Computed values

According to r²SCAN with spin–orbit coupling, positive charge carriers (holes) in TiFe₄Si₃ (P4/mmm) (remark: The undoped crystal's own electrons and holes change the coefficient by 10 μV/K or more up to 10¹⁹ per cm³ at 300 K, up to 10²⁰ at 600 K and up to 10²⁰ at 900 K, and the second set's often at heavier doping and lower temperature too. Those values hang on the gap, and on giving electrons and holes the same relaxation time. HSE06 gives these bands a gap of 1.10 eV) has a thermoelectric power at 900 K and a carrier density of 1e+18 cm⁻³ of 129 μV K⁻¹, a thermoelectric power at 900 K and a carrier density of 1e+19 cm⁻³ of 131 μV K⁻¹, a thermoelectric power at 900 K and a carrier density of 1e+20 cm⁻³ of 142 μV K⁻¹ and a thermoelectric power at 900 K and a carrier density of 1e+21 cm⁻³ of 91 μV K⁻¹.

According to r2SCAN, Ti4Ge3Si (P21/m) has a temperature coefficient of resistance (TCR) at 300 K of 0.39 % per K, an electrical resistivity at 77 K of 3.1 μΩ-cm, a 8 nm wire resistivity at 300 K along the best of three axes of 74 μΩ-cm, a current-weighted electron mean free path at 300 K of 14 nm, a Drude relaxation time at 300 K of 39 fs and an electronic heat conductivity λ_e at 300 K by the Wiedemann–Franz–Lorenz law of 24 W/(m·K).